Computed values

Crystal & Symmetry & Theory & Remark & Formation energy [eV per atom] \\
\hline
TiMo2Si5Ge & C2, #5 & DFT (PBEsol) & - & -0.55 \\
InGa4PAs4 & R3m, #160 & DFT (PBEsol) & - & -0.28 \\
Ru4IrRh3Co2 & C2 & PET-OMat-S (machine-learned potential) & - & 0.07 \\
Cu2Al2SSe3 & C2, #5 & r²SCAN+rVV10 & doubtful: it includes the strain energy of another functional's geometry & -0.80 \\